α-cristobalite SiO₂(101) with single silanols (one OH per surface Si) at 4.9 per nm², reaction O-Ni(acac)* + H2O + H2O → O-Ni(OH)* + Hacac + H2O (co-reactant's ligand exchange; following O-H* + Ni(acac)2 → O-Ni(acac)* + Hacac; the grafted Ni is bonded to one O and one OH of the surface), 1.63 nm² supercell
functional: rev-vdW-DF2//r2SCAN+rVV10
remark: not checked against measurements
joint adsorption energy of the two molecules in the pre-reaction state, bound if negative: -1.35 eV
E_rxn (separated products vs. separated reactants): 0.90 eV
reaction energy to the adsorbed product state, referenced to the separated reactants, before desorption: -0.67 eV
energy required to desorb both gaseous products: 1.56 eV